TASK on r2SCAN geometries predicts that P-substituted InGaZnO4 (R3m, 11.1% of the In sublattice, 1.4×10²¹ cm⁻³) (crystalline, Ga and Zn in distinct layers, ordered neutral dopants, lattice constants fixed at pristine r2SCAN values, dopant site symmetry m, SOC neglected) (remark: not checked against measurements; another form is close in energy, and other methods may prefer it) has a ΔE on doping of the lowest split VBM level of -0.030 eV, a share of the valence-band-edge spectral weight in the lowest split level of 14 %, an energy of the second-lowest VBM-derived level in the doped crystal relative to the undoped VBM of 0.029 eV, a weight of the second-lowest split VBM level in the spectral function of 45 %, a third-lowest valence band edge sublevel shift on doping of 0.082 eV and a spectral weight of level 3 (third-lowest in energy) of the split valence band edge of 28 %. LAK on r2SCAN geometries gives heavily thallium-doped 3C-SiC (F-43m, doping concentration 1.5×10²¹ cm⁻³, 3.12% C-site substitution) (non-SOC calculation, ordered array of neutral impurities, host at its undoped r2SCAN lattice constants) (remark: not checked against measurements) an energy shift on doping of the lowest component of the split valence band maximum in the majority-spin channel of -0.288 eV, a spectral weight, lowest split VBM level (majority spin) of 80 %, a doping-induced shift of the second-lowest level of the split valence band edge (majority spin) of 1.719 eV and a spectral weight of the second-lowest majority-spin level derived from the valence-band edge of 15 %. r2SCAN meta-GGA gives silicon (space group Fd-3m) substitutionally doped with magnesium to 7.7×10²⁰ atoms/cm³ (1.56 atomic percent) (non-SOC calculation, ordered array of neutral impurities, host at its undoped r2SCAN lattice constants) (remark: not checked against measurements; its carriers are neither clearly free nor bound; the valence band edge is ill-defined) a doping-induced energy shift of the lowest VBM sublevel, minority spin of -0.367 eV, a spectral weight of the lowest VBM-derived level (minority spin) of 47 %, a doping-induced shift of the second-lowest level of the split valence band edge (minority spin) of 0.502 eV and a spectral weight of the second-lowest VBM-derived level (minority spin) of 51 %. LAK on r2SCAN geometries predicts that Ge (Fd-3m) with V on 3.12% of the Ge sites (1.4×10²¹ cm⁻³) (periodic array of neutral dopants, at the undoped r2SCAN lattice, no spin-orbit coupling, conduction band edge taken at L) (remark: not checked against measurements) has an energy shift on doping of the lowest component of the split valence band maximum in the majority-spin channel of -0.264 eV, a spectral weight, lowest split VBM level (majority spin) of 75 %, a doping-induced shift of the second-lowest level of the split valence band edge (majority spin) of 1.361 eV, a spectral weight of the second-lowest majority-spin level derived from the valence-band edge of 9 %, a shift on doping of the third-lowest level into which the valence band edge splits, majority spin of 1.807 eV and a share of spectral weight in the third-lowest sublevel of the split VBM, majority spin of 12 %. LAK on r2SCAN+rVV10 geometries predicts that HfS2 (P-3m1) with P on 1.04% of the S sites (3.1×10²⁰ cm⁻³) (bulk layered compound, periodic impurities in the neutral charge state, lattice vectors from r2SCAN+rVV10 before doping, SOC off) (remark: not checked against measurements) has a doping-induced energy shift of the lowest VBM sublevel, minority spin of -0.204 eV, a spectral weight of the lowest VBM-derived level (minority spin) of 9 %, a doping-induced shift of the second-lowest level of the split valence band edge (minority spin) of -0.016 eV, a spectral weight of the second-lowest VBM-derived level (minority spin) of 72 %, a doping-induced shift of the third-lowest split valence-band-edge level in the minority-spin channel of 0.671 eV and a spectral weight fraction of the third-lowest component of the split valence band edge, minority spin of 12 %. TASK on r2SCAN geometries gives F-43m SiGe containing 7.3×10²⁰ cm⁻³ of Zn_Si defects (3.12% of Si sites) (ordered alloy, neutral dopants in a periodic supercell, undoped r2SCAN lattice parameters, without SOC) (remark: not checked against measurements) a ΔE on doping of the lowest split VBM level of -0.719 eV, a share of the valence-band-edge spectral weight in the lowest split level of 15 %, an energy of the second-lowest VBM-derived level in the doped crystal relative to the undoped VBM of 0.281 eV and a weight of the second-lowest split VBM level in the spectral function of 84 %. r2SCAN meta-GGA gives 4H-SiC (P63mc) doped with sulfur to 1.3×10²¹ cm⁻³ (2.78% of the silicon sites) (ordered neutral dopant array, h-type site with 4 carbon neighbours, undoped r2SCAN cell, mirror (m) site symmetry, no spin-orbit coupling) (remark: not checked against measurements; another form is close in energy, and other methods may prefer it) a ΔE on doping of the lowest split VBM level of -0.394 eV, a share of the valence-band-edge spectral weight in the lowest split level of 10 %, an energy of the second-lowest VBM-derived level in the doped crystal relative to the undoped VBM of -0.039 eV, a weight of the second-lowest split VBM level in the spectral function of 48 %, a third-lowest valence band edge sublevel shift on doping of 0.185 eV and a spectral weight of level 3 (third-lowest in energy) of the split valence band edge of 31 %. r2SCAN meta-GGA predicts that MgZnO2 (Pmc21) with 12.5% of the Mg sites occupied by Mo (2.6×10²¹ cm⁻³) (ordered alloy, periodic array of neutral dopants, at the undoped r2SCAN lattice, site symmetry 1, no spin-orbit coupling) (remark: not checked against measurements; the host is distorted throughout the cell; another form is close in energy, and other methods may prefer it) has a doping-induced energy shift of the lowest VBM sublevel, minority spin of -0.442 eV, a spectral weight of the lowest VBM-derived level (minority spin) of 17 %, a doping-induced shift of the second-lowest level of the split valence band edge (minority spin) of 0.039 eV and a spectral weight of the second-lowest VBM-derived level (minority spin) of 54 %.